Relaxed structures from a DFT study of Si on Sb's site at the Al core of the 30° Shockley partial in AlSb (F-43m)

They can include metastable forms and reference structures, such as a clean host or a free molecule. Learned potentials proposed many of the starting structures, and made any amorphous part.

The defect in the dipole's cell (Al288Sb287Si, charge -1), relaxed in r2SCAN:
576
Lattice="23.3494 -21.4254 1.0394 22.1577 21.4254 -0.9375 0 0 17.4789" pbc="T T T"
Sb 13.619 10.251 -0.4
Al 16.167 11.127 -0.262
Al 31.287 11.136 -0.33
Sb 18.733 6.688 -0.211
Sb 26.308 6.669 -0.179
Al 21.265 7.567 -0.176
Al 28.821 7.553 -0.238
Sb 21.226 10.24 -0.19
Sb 28.785 10.225 -0.242
Al 23.753 11.116 -0.186
Sb 16.188 13.81 -0.234
Al 18.732 14.688 -0.156
Al 26.269 14.682 -0.179
Sb 23.869 3.109 -0.091
Al 18.805 4.019 -0.139
Al 26.384 3.998 -0.118
Sb 23.752 13.794 -0.146
Sb 18.794 17.367 -0.063
Sb 26.296 17.36 -0.096
Al 24 0.44 0.04
Al 16.573 0.462 0.047
Al 21.332 18.275 -0.036
Sb 14.118 -0.486 0.136
Al 14.139 -3.168 0.299
Al 29.271 -3.116 0.254
Sb 31.916 -7.56 0.422
Sb 34.468 -3.91 0.417
Al 11.68 -6.869 0.5
Al 34.452 -6.616 0.524
Sb 11.71 -4.239 0.508
Sb 9.131 -7.633 0.642
Al 6.64 -3.154 0.772
Al 37.033 -3.07 0.911
Sb 6.696 -0.459 0.933
Al 4.247 0.484 1.045
Sb 44.901 -0.466 1.166
Al 42.401 0.441 1.233
Sb 4.609 3.142 1.32
Sb 37.197 -0.408 1.367
Al 7.177 4.013 1.394
Sb 7.239 6.693 1.495
Al 37.579 4.077 1.616
Sb 37.618 6.741 1.655
Al 9.793 7.55 1.702
Sb 12.442 3.076 1.826
Sb 35.072 3.257 1.809
Al 32.582 7.618 1.805
Sb 32.56 10.279 1.833
Al 12.357 11.17 1.765
Sb 14.917 6.686 1.869
Sb 30.091 6.679 1.94
Sb 17.437 10.247 1.94
Sb 10.436 -0.671 1.998
Al 14.972 4.01 1.953
Al 30.157 4.003 2.005
Sb 22.524 6.677 2.021
Al 17.458 7.571 1.967
Al 25.046 7.557 2.008
Sb 25.007 10.229 2
Al 19.977 11.12 2.016
Al 27.523 11.109 1.954
Sb 19.98 13.799 2.036
Sb 27.516 13.782 1.989
Sb 32.742 -0.453 2.119
Sb 20.077 3.12 2.07
Sb 27.651 3.109 2.071
Al 22.6 4.008 2.084
Al 22.508 14.688 2.056
Sb 22.559 17.368 2.144
Al 25.081 18.276 2.118
Sb 25.3 -0.452 2.223
Al 27.812 0.438 2.182
Al 20.238 0.454 2.244
Sb 17.731 -0.446 2.292
Al 12.82 0.45 2.253
Sb 20.4 -18.301 2.395
Al 22.919 -17.392 2.358
Sb 22.991 -14.715 2.441
Al 22.99 -6.684 2.449
Sb 22.928 -4.011 2.376
Al 17.876 -3.118 2.404
Al 25.45 -3.122 2.382
Al 17.97 -13.805 2.506
Al 25.518 -13.823 2.451
Sb 17.974 -11.133 2.533
Sb 25.547 -11.144 2.482
Al 28.081 -10.258 2.529
Al 20.491 -10.246 2.484
Sb 20.469 -7.572 2.466
Sb 28.073 -7.58 2.5
Sb 15.375 -4.03 2.499
Sb 30.566 -4.01 2.481
Al 33.095 -3.077 2.533
Al 15.416 -6.705 2.55
Al 30.609 -6.687 2.582
Al 10.396 -3.285 2.62
Al 35.057 0.718 2.618
Sb 33.173 -11.178 2.691
Al 12.928 -10.29 2.676
Sb 12.917 -7.626 2.711
Sb 35.722 -7.557 2.742
Al 7.866 -6.761 2.842
Sb 7.883 -4.095 2.906
Al 38.276 -6.708 2.984
Al 8.161 0.457 3.003
Sb 38.33 -4.027 3.072
Al 40.895 -3.155 3.175
Sb 3.08 -0.464 3.238
Al 0.587 0.455 3.301
Sb 41.154 -0.481 3.4
Al 38.658 0.395 3.503
Sb 8.501 3.083 3.562
Sb 38.803 3.099 3.75
Al 11.079 3.914 3.944
Sb 11.078 6.618 3.916
Al 36.364 7.61 3.861
Al 33.867 4.178 4.005
Sb 33.826 6.817 3.996
Al 13.616 7.557 4.032
Sb 13.629 10.251 3.976
Al 31.294 11.135 4.039
Al 28.825 7.568 4.129
Sb 28.782 10.239 4.135
Al 16.181 11.129 4.132
Sb 16.182 13.815 4.144
Sb 16.259 3.119 4.179
Sb 31.425 3.107 4.176
Al 18.796 4.015 4.238
Al 26.383 4.004 4.25
Sb 18.731 6.686 4.169
Sb 26.313 6.675 4.193
Al 21.268 7.575 4.209
Sb 21.217 10.246 4.222
Al 23.747 11.107 4.198
Sb 23.759 13.792 4.231
Al 18.731 14.675 4.241
Al 26.276 14.687 4.193
Al 31.521 0.411 4.329
Sb 23.869 3.122 4.284
Sb 18.776 17.359 4.325
Sb 26.338 17.371 4.272
Al 21.309 18.273 4.344
Sb 29.02 -0.459 4.412
Sb 21.536 -0.448 4.418
Al 16.409 0.456 4.445
Al 24.038 0.452 4.399
Sb 24.164 -18.291 4.538
Al 19.146 -17.401 4.597
Al 26.7 -17.385 4.552
Sb 26.78 -14.708 4.64
Al 21.73 -13.822 4.634
Sb 24.258 -7.578 4.643
Sb 19.149 -4.015 4.585
Sb 26.73 -4.02 4.589
Al 21.66 -3.118 4.552
Al 29.257 -3.121 4.631
Sb 13.879 -0.467 4.563
Sb 19.212 -14.72 4.673
Al 29.32 -13.823 4.709
Sb 21.749 -11.143 4.666
Sb 29.361 -11.14 4.728
Al 16.716 -10.254 4.73
Al 24.274 -10.253 4.663
Sb 16.695 -7.583 4.719
Al 19.207 -6.687 4.653
Al 26.788 -6.694 4.671
Al 14.096 -3.137 4.674
Sb 14.211 -11.159 4.827
Al 31.904 -10.252 4.849
Sb 31.92 -7.557 4.791
Sb 34.487 -3.908 4.781
Al 11.619 -6.698 4.878
Al 34.458 -6.615 4.892
Sb 11.589 -3.999 4.893
Sb 9.124 -7.621 5.013
Al 6.703 -3.161 5.138
Sb 6.974 -0.476 5.243
Al 35.117 0.716 5.233
Al 37.072 -3.103 5.261
Al 4.444 0.452 5.377
Sb 44.821 -0.466 5.562
Al 42.324 0.446 5.64
Sb 37.432 -0.475 5.715
Sb 4.638 3.126 5.679
Al 7.194 4.003 5.744
Sb 7.249 6.686 5.852
Al 37.606 4.08 5.955
Sb 37.627 6.743 6.024
Sb 35.116 3.234 6.133
Al 9.797 7.55 6.064
Al 12.353 11.172 6.131
Sb 12.402 3.051 6.219
Sb 14.906 6.67 6.243
Al 32.573 7.628 6.208
Sb 32.559 10.286 6.215
Al 14.95 3.989 6.333
Al 30.145 4.009 6.342
Sb 30.083 6.684 6.309
Al 17.449 7.573 6.346
Sb 17.478 10.248 6.314
Al 27.494 11.101 6.332
Sb 20.084 3.125 6.438
Sb 27.641 3.111 6.441
Sb 22.508 6.703 6.42
Al 25.03 7.569 6.371
Sb 24.976 10.237 6.4
Sb 19.99 13.753 6.408
Sb 27.507 13.774 6.366
Al 22.5 14.682 6.431
Sb 32.961 -0.393 6.472
Al 22.598 4.036 6.459
Al 20.068 11.049 6.538
Sb 22.567 17.365 6.502
Al 25.086 18.279 6.474
Sb 25.269 -0.457 6.612
Sb 17.762 -0.449 6.594
Al 27.769 0.44 6.583
Al 20.261 0.459 6.577
Al 22.907 -17.39 6.732
Sb 20.384 -18.298 6.77
Sb 22.985 -14.712 6.812
Al 25.512 -13.814 6.823
Sb 20.467 -7.572 6.842
Al 22.988 -6.686 6.822
Sb 15.379 -4.035 6.84
Sb 22.924 -4.013 6.752
Sb 30.591 -3.988 6.845
Al 17.878 -3.12 6.758
Al 25.445 -3.125 6.755
Al 12.664 0.432 6.806
Al 17.976 -13.802 6.873
Sb 17.976 -11.131 6.907
Sb 25.547 -11.136 6.852
Al 28.083 -10.25 6.902
Al 20.493 -10.245 6.857
Sb 28.083 -7.57 6.87
Al 15.422 -6.709 6.905
Al 30.62 -6.671 6.949
Al 33.126 -3.042 6.89
Al 12.929 -10.293 7.01
Sb 12.921 -7.631 7.005
Sb 33.172 -11.179 7.057
Sb 35.718 -7.555 7.114
Al 7.856 -6.773 7.222
Al 10.368 -3.281 7.195
Sb 7.859 -4.111 7.313
Al 38.271 -6.704 7.367
Sb 38.31 -4.019 7.469
Sb 3.124 -0.458 7.531
Al 40.873 -3.141 7.555
Al 0.626 0.456 7.617
Al 8 0.483 7.559
Sb 10.369 -0.663 7.811
Sb 41.059 -0.46 7.821
Al 38.554 0.472 7.964
Sb 8.462 3.112 7.954
Sb 38.786 3.148 8.135
Al 36.36 7.616 8.227
Al 11.056 3.929 8.325
Al 33.866 4.056 8.347
Sb 11.067 6.627 8.289
Sb 13.621 10.252 8.339
Sb 33.851 6.728 8.353
Al 13.609 7.559 8.398
Al 31.281 11.136 8.409
Sb 16.288 3.128 8.544
Sb 31.39 3.134 8.534
Sb 18.77 6.716 8.528
Al 28.811 7.554 8.502
Si 21.228 10.238 8.55
Sb 28.779 10.226 8.498
Al 16.176 11.115 8.476
Sb 16.197 13.804 8.505
Al 31.607 0.472 8.615
Sb 23.866 3.115 8.649
Al 18.812 4.049 8.6
Al 26.379 4.008 8.621
Sb 26.296 6.677 8.561
Al 21.259 7.784 8.56
Al 23.546 11.049 8.554
Sb 23.74 13.748 8.594
Al 18.746 14.684 8.584
Al 26.243 14.664 8.561
Sb 26.29 17.348 8.644
Sb 29.098 -0.449 8.745
Sb 18.794 17.366 8.677
Al 21.33 18.278 8.703
Sb 21.488 -0.447 8.798
Al 23.999 0.447 8.78
Al 16.576 0.471 8.786
Sb 24.174 -18.29 8.898
Al 26.711 -17.388 8.908
Al 21.646 -3.116 8.923
Sb 14.121 -0.482 8.875
Al 19.145 -17.394 8.976
Sb 19.212 -14.714 9.046
Sb 26.784 -14.711 9
Al 21.73 -13.819 9.007
Sb 21.753 -11.142 9.036
Al 24.277 -10.251 9.035
Sb 24.265 -7.575 9.012
Al 19.193 -6.684 9.024
Al 26.794 -6.687 9.039
Sb 19.132 -4.01 8.957
Sb 26.741 -4.012 8.956
Al 14.14 -3.164 9.039
Al 29.271 -3.115 8.993
Al 29.327 -13.834 9.072
Sb 29.362 -11.148 9.096
Al 16.704 -10.253 9.1
Sb 16.678 -7.58 9.092
Sb 14.188 -11.138 9.197
Al 31.903 -10.256 9.217
Sb 31.915 -7.56 9.161
Al 11.679 -6.869 9.239
Sb 11.711 -4.238 9.247
Sb 34.468 -3.91 9.156
Al 34.45 -6.615 9.263
Sb 9.131 -7.633 9.381
Al 6.632 -3.16 9.512
Al 37.031 -3.069 9.65
Sb 6.694 -0.464 9.672
Al 4.246 0.483 9.785
Sb 44.9 -0.464 9.906
Al 42.401 0.445 9.972
Sb 37.196 -0.407 10.106
Sb 4.608 3.142 10.059
Al 7.176 4.012 10.133
Sb 7.238 6.692 10.234
Al 37.578 4.079 10.355
Sb 37.618 6.741 10.395
Al 9.791 7.55 10.44
Sb 35.071 3.258 10.548
Al 32.58 7.618 10.543
Al 12.353 11.17 10.498
Sb 12.442 3.077 10.564
Sb 14.918 6.688 10.605
Sb 32.562 10.279 10.569
Al 20.07 11.056 10.556
Sb 10.436 -0.671 10.736
Al 14.972 4.014 10.689
Al 30.155 4.004 10.743
Sb 22.504 6.703 10.72
Sb 30.089 6.679 10.676
Al 17.458 7.584 10.682
Al 25.026 7.57 10.749
Sb 24.976 10.238 10.699
Sb 17.478 10.257 10.663
Al 27.494 11.105 10.683
Sb 27.513 13.779 10.724
Sb 20.079 3.125 10.805
Sb 27.65 3.11 10.808
Al 22.594 4.037 10.813
Sb 19.987 13.756 10.759
Al 22.496 14.683 10.772
Sb 32.742 -0.453 10.859
Al 27.812 0.44 10.92
Sb 22.558 17.365 10.881
Al 25.078 18.275 10.854
Sb 25.3 -0.454 10.958
Sb 17.732 -0.444 11.03
Al 12.82 0.451 10.992
Al 20.239 0.46 10.982
Sb 20.401 -18.298 11.135
Al 22.919 -17.391 11.098
Sb 22.928 -4.011 11.114
Al 17.877 -3.116 11.143
Al 25.45 -3.123 11.12
Sb 22.991 -14.714 11.181
Al 17.97 -13.804 11.245
Al 25.519 -13.822 11.191
Sb 25.546 -11.144 11.222
Al 20.491 -10.246 11.223
Sb 20.469 -7.572 11.205
Sb 28.073 -7.58 11.24
Al 22.99 -6.684 11.188
Sb 15.376 -4.029 11.238
Sb 30.566 -4.01 11.22
Sb 17.975 -11.133 11.272
Al 28.08 -10.259 11.27
Al 15.417 -6.704 11.289
Al 30.608 -6.688 11.321
Al 33.094 -3.077 11.272
Sb 33.17 -11.178 11.429
Al 12.929 -10.29 11.414
Sb 12.918 -7.626 11.449
Al 10.395 -3.286 11.358
Al 35.057 0.718 11.358
Sb 35.722 -7.556 11.48
Al 7.862 -6.762 11.58
Sb 7.882 -4.096 11.644
Al 38.278 -6.708 11.714
Al 8.16 0.455 11.74
Sb 38.329 -4.026 11.809
Al 40.894 -3.15 11.908
Sb 3.08 -0.465 11.977
Al 0.587 0.455 12.04
Sb 41.153 -0.477 12.138
Al 38.657 0.397 12.242
Sb 8.501 3.082 12.301
Sb 38.802 3.1 12.49
Al 36.363 7.61 12.6
Al 11.079 3.914 12.681
Al 33.867 4.178 12.744
Sb 11.078 6.618 12.655
Sb 33.826 6.818 12.734
Sb 13.629 10.251 12.706
Al 13.616 7.557 12.764
Al 16.181 11.13 12.827
Al 31.294 11.135 12.772
Sb 16.259 3.119 12.916
Sb 31.424 3.107 12.915
Sb 18.731 6.686 12.891
Sb 26.313 6.675 12.923
Al 21.268 7.575 12.92
Al 28.824 7.567 12.866
Sb 21.217 10.246 12.875
Sb 28.781 10.239 12.856
Al 23.747 11.108 12.909
Sb 16.182 13.816 12.877
Al 18.732 14.675 12.937
Al 26.276 14.687 12.925
Sb 23.869 3.12 13.006
Al 18.795 4.016 12.97
Al 26.383 4.003 12.987
Sb 23.759 13.793 12.952
Sb 26.338 17.371 13.009
Al 31.52 0.411 13.068
Al 24.038 0.451 13.133
Sb 18.777 17.359 13.054
Al 21.309 18.274 13.076
Sb 29.019 -0.46 13.15
Sb 21.536 -0.448 13.155
Al 16.409 0.456 13.183
Sb 24.164 -18.29 13.278
Al 19.145 -17.4 13.337
Al 26.7 -17.385 13.292
Sb 19.149 -4.015 13.324
Sb 26.73 -4.02 13.328
Al 21.66 -3.118 13.29
Sb 13.879 -0.467 13.302
Sb 19.212 -14.719 13.413
Sb 26.78 -14.708 13.38
Al 21.73 -13.821 13.374
Al 29.32 -13.823 13.449
Sb 21.749 -11.143 13.406
Al 24.274 -10.253 13.403
Sb 24.258 -7.578 13.382
Al 19.207 -6.687 13.392
Al 26.788 -6.694 13.411
Al 14.096 -3.137 13.412
Al 29.257 -3.121 13.37
Sb 29.361 -11.139 13.468
Al 16.716 -10.254 13.469
Sb 16.695 -7.583 13.458
Sb 31.92 -7.556 13.53
Sb 34.486 -3.908 13.521
Sb 14.21 -11.159 13.566
Al 31.905 -10.252 13.588
Al 11.619 -6.698 13.616
Al 34.458 -6.614 13.628
Sb 11.589 -3.999 13.631
Sb 9.124 -7.621 13.749
Al 6.703 -3.16 13.876
Al 37.073 -3.103 13.998
Sb 6.974 -0.476 13.982
Al 35.117 0.717 13.973
Al 4.444 0.453 14.115
Sb 44.821 -0.466 14.301
Al 42.324 0.446 14.378
Sb 4.638 3.127 14.419
Sb 37.431 -0.475 14.454
Al 7.195 4.004 14.483
Sb 7.25 6.687 14.591
Al 37.605 4.08 14.695
Sb 37.627 6.743 14.764
Al 9.799 7.55 14.803
Sb 35.115 3.235 14.872
Al 32.575 7.628 14.946
Al 12.357 11.173 14.865
Sb 12.401 3.05 14.957
Sb 14.904 6.668 14.98
Sb 30.085 6.684 15.045
Sb 17.434 10.239 15.038
Sb 32.557 10.287 14.951
Al 14.949 3.986 15.069
Al 30.146 4.008 15.08
Sb 22.526 6.676 15.12
Al 17.449 7.561 15.062
Al 25.048 7.555 15.111
Sb 25.006 10.227 15.1
Al 19.976 11.114 15.078
Al 27.522 11.104 15.06
Sb 19.983 13.794 15.132
Sb 27.51 13.776 15.1
Al 22.511 14.686 15.147
Sb 32.961 -0.393 15.212
Sb 20.083 3.121 15.172
Sb 27.642 3.109 15.178
Al 22.605 4.007 15.187
Sb 22.568 17.367 15.238
Al 25.089 18.281 15.209
Sb 17.761 -0.452 15.332
Sb 25.268 -0.457 15.349
Al 27.77 0.438 15.321
Al 20.261 0.454 15.315
Sb 20.384 -18.298 15.509
Al 22.907 -17.39 15.472
Sb 22.924 -4.013 15.491
Al 17.878 -3.123 15.497
Al 25.444 -3.125 15.493
Al 12.665 0.431 15.544
Sb 22.985 -14.712 15.552
Al 17.976 -13.802 15.613
Al 25.513 -13.814 15.563
Sb 17.976 -11.131 15.647
Sb 25.548 -11.136 15.592
Al 20.492 -10.245 15.596
Al 28.083 -10.25 15.642
Sb 20.467 -7.572 15.581
Sb 28.083 -7.569 15.61
Al 15.422 -6.71 15.644
Al 22.987 -6.686 15.562
Sb 15.378 -4.036 15.579
Sb 30.591 -3.988 15.584
Al 33.126 -3.042 15.629
Al 12.927 -10.293 15.749
Sb 12.921 -7.631 15.744
Al 30.621 -6.671 15.689
Sb 33.176 -11.178 15.795
Sb 35.718 -7.554 15.852
Al 10.37 -3.281 15.934
Al 7.861 -6.771 15.959
Al 38.27 -6.702 16.098
Sb 7.861 -4.109 16.052
Sb 38.311 -4.019 16.207
Al 40.874 -3.144 16.288
Sb 3.125 -0.456 16.27
Al 8.001 0.485 16.297
Al 0.626 0.456 16.355
Sb 10.369 -0.663 16.55
Sb 41.06 -0.464 16.559
Al 38.555 0.47 16.703
Sb 8.463 3.114 16.693
Sb 38.786 3.146 16.875
Sb 11.069 6.629 17.029
Al 36.359 7.616 16.967
Al 11.057 3.929 17.064
Al 33.866 4.057 17.087
Sb 33.85 6.729 17.093
Al 13.612 7.557 17.138
Sb 16.279 3.118 17.284
Sb 31.39 3.134 17.273
Al 31.607 0.472 17.355
Sb 21.488 -0.448 17.538
Sb 29.097 -0.45 17.485
Sb 24.174 -18.291 17.637
Al 26.711 -17.388 17.647
Al 19.145 -17.395 17.716
Sb 26.785 -14.711 17.74
Al 21.729 -13.82 17.746
Sb 19.131 -4.011 17.696
Sb 26.74 -4.011 17.696
Al 21.645 -3.118 17.662
Sb 19.211 -14.715 17.786
Al 29.328 -13.833 17.811
Sb 21.753 -11.142 17.776
Sb 29.364 -11.147 17.835
Al 16.703 -10.253 17.84
Al 24.277 -10.251 17.774
Sb 16.678 -7.58 17.832
Sb 24.265 -7.574 17.751
Al 19.193 -6.685 17.764
Al 26.794 -6.686 17.779
Sb 14.186 -11.138 17.936
Al 31.907 -10.256 17.956
